Simulation summary

r2SCAN run on amorphous InGaO_x (In/Ga = 1/5), Ga atom (bonded to 4 O; 2.46 Å from the defect) at interstitial H (charge +1; as a hydroxyl; nearest metals Ga at 2.5 Å, Ga at 2.5 Å, Ga at 2.7 Å, Ga at 2.8 Å and Ga at 3.1 Å) (remark: not checked against measurements; a learned potential made the glass; without the cell's charged background, about 0.2 eV higher per unit of positive charge; with the core hole its sign may differ) finished: initial-state Ga 1s binding energy relative to the average for gallium in the defect-free film = 0.13 eV, defect-induced initial-state shift in the Ga 1s binding energy of the same atom = 0.27 eV
r2SCAN run on amorphous In-Ga-Zn oxide (In:Ga:Zn = 4:1:1), Ga atom (bonded to 4 O; 3.68 Å from the defect) at interstitial H (charge -1; as a hydroxyl; nearest metals Zn at 2.5 Å, In at 2.8 Å, In at 2.8 Å, Ga at 3.0 Å and Ga at 3.1 Å) (remark: not checked against measurements; a learned potential made the glass; it may ionize in a larger cell; metals trap two of the electrons, and in HSE06 such forms are almost never as stable as charge +1; without the cell's charged background, about 0.2 eV higher per unit of positive charge; with the core hole its sign may differ) finished: initial-state Ga 1s binding energy relative to the average for gallium in the defect-free film = -0.15 eV, defect-induced initial-state shift in the Ga 1s binding energy of the same atom = -0.22 eV
r2SCAN run on amorphous InGaO_x (In/Ga = 1/2), Ga atom (bonded to 5 O; to 4 O without the defect; 3.83 Å from the defect) at interstitial H (charge -1; as a hydroxyl; nearest metals Ga at 2.5 Å, In at 2.6 Å, Ga at 2.7 Å, In at 2.7 Å and In at 3.5 Å) (remark: not checked against measurements; a learned potential made the glass; metals trap two of the electrons, and in HSE06 such forms are almost never as stable as charge +1; includes a lasting rearrangement of the glass; without the cell's charged background, about 0.2 eV higher per unit of positive charge; with the core hole its sign may differ) finished: initial-state Ga 1s binding energy relative to the average for gallium in the defect-free film = -0.19 eV, defect-induced initial-state shift in the Ga 1s binding energy of the same atom = -0.46 eV
r2SCAN run on Ga2O3 in the amorphous state, Ga atom (bonded to 5 O; to 4 O without the defect; 3.90 Å from the defect) at an O vacancy (charge +2; the missing O was bonded to 3 Ga; nearest metals Ga at 2.1 Å, Ga at 2.4 Å, Ga at 3.0 Å, Ga at 3.2 Å and Ga at 3.5 Å) (remark: not checked against measurements; a learned potential made the glass; the structure isn't a minimum in HSE06; includes a lasting rearrangement of the glass; without the cell's charged background, about 0.2 eV higher per unit of positive charge; with the core hole its sign may differ) finished: initial-state Ga 1s binding energy relative to the average for gallium in the defect-free film = 0.16 eV, defect-induced initial-state shift in the Ga 1s binding energy of the same atom = 0.23 eV